CaCl2 (111) (Fm-3m, no. 225) (15.3 Å thick film) was studied in PBEsol, where its surface energy σ equals 0.19 J m⁻².
In3AlN4 (11-20) (P3m1, no. 156) (3.4 Å thick film) was studied in CHGNet 0.3.0 (machine-learned potential), where its surface energy σ equals 0.70 J m⁻².